{"formula": "CaSnSe2", "sg": "P4/mmm", "xc": "PBE0-1/3", "remark": "doubtful: it includes the strain energy of another functional's geometry", "alloy formation enthalpy from the Fm-3m parent compounds SnSe and CaSe [meV atom⁻¹]": 85.76}
{"formula": "CaSn3Se4", "sg": "Pm-3m", "xc": "r²SCAN", "remark": "doubtful", "alloy formation enthalpy from the Fm-3m parent compounds SnSe and CaSe [meV atom⁻¹]": 10.01}